Computed values

crystal	space group	case	functional	remark	result
Si	Fd-3m	interstitial Al at the Frank partial of vacancy type, Burgers vector 1/3⟨111⟩, line along ⟨110⟩, fault plane (111), core structure: 5/7 ring, with every atom fourfold, one defect per 15.4 Å of line	r2SCAN meta-GGA	this method missed its lab check	defect–dislocation binding energy at EF = EV + 0.15 eV, positive for attraction 1.45 eV; defect–dislocation binding energy at EF = EV + 0.54 eV, positive for attraction 1.81 eV
gallium(III) arsenide	F4̄3m, cubic	Bi on As's site at the Ga core of the 90° Shockley partial, Burgers vector 1/6⟨112⟩, line along ⟨110⟩, glide plane (111), core structure: glide set, with the double-period reconstruction, one defect per 16.0 Å of line	HSE06 on r2SCAN geometries	the same calculation in r2SCAN missed its lab check in Si	defect–dislocation interaction energy at defect charge q = 0, with attraction counted as positive 0.58 eV